Computed values

Q: What does PET-MAD-S 1.6 (machine-learned potential) give for trigonal Cd₅HgS₂Se₄ [P3m1, #156]?
A: The G_Hill is 15.97 GPa, the Young's modulus E in the Hill approximation is 43.39 GPa, the C11 is 74.37 GPa, the C12 is 41.53 GPa, the C13 is 37.08 GPa and the C33 is 80.82 GPa.

Task: estimate the DFT-PBE result for the (100) surface of FeCl2 [P42/mnm] (11.9 Å film) (remark: not the ground state).
Answer: magnetization M 1.33 μB per atom

Task: estimate the DFT-PBEsol result for a neutral Cu vacancy in AlCu [R-3m] (32-atom cell, Al-rich).
Answer: E_form 0.75 eV

Task: estimate the SCAN result for Pb substituting for In (next to 1 In, 1 S and 2 Se) in a sheet of In3GaSe3S (16.7% Pb).
Answer: work function 4.80 eV

Q: What does LAK give for the (0001) face of C40 chromium disilicide [P6₂22, #180] (slab thickness = 10.5 Å) (remark: doubtful: it includes the strain energy of another functional's geometry)?
A: The surface energy γ is 1.92 J/m².

Q: What does DFT-PBEsol give for the (010) face of orthorhombic Li₂SbNbO₆ [Amm2, #38] (slab thickness = 10.0 Å)?
A: The IP is 7.56 eV.

Q: What does rev-vdW-DF2 give for an atomically thin sheet of orthorhombic ordered Sn₀.₅Ge₀.₅S [Pmc2₁, #26] (layer number N = 1) (remark: doubtful)?
A: The IP is 5.19 eV.

Task: estimate the DFT-r2SCAN result for the (010) face of monoclinic In₂Al₂N₃P [Cm, #8] (slab thickness = 7.0 Å).
Answer: calculated band gap E_g 1.41 eV

Task: estimate the DFT-PBE result for the (110) face of orthorhombic Co₃NiB₂ [Fmm2, #42] (slab thickness = 5.4 Å).
Answer: calculated band gap E_g 0.00 eV

Q: What does DFT-PBEsol give for a neutral S vacancy (site 1 of 6) in Cd2HgS3 [P3m1] (36-atom cell)?
A: The average outward breathing displacement of the defect's nearest neighbours is -0.131 Å and the largest displacement of a host atom is 0.979 Å.

Q: What does revPBE give for a (001) film of Rh2Al9 (about 9 Å thick, with Pt for the outermost Al)?
A: The work function is 4.48 eV.

Q: What does DFT-PBE give for BaAl5O9 [P63/mmc] (remark: doubtful)?
A: The density of electronic states g(E) within roughly 0.4 eV on either side of the Fermi level is 0.370 states/eV per atom.